DFT results

compound	symmetry	functional	specific heat at constant volume at 298 K [J/(g K)]
LaCuOSe	P4/nmm	r2SCAN meta-GGA	0.307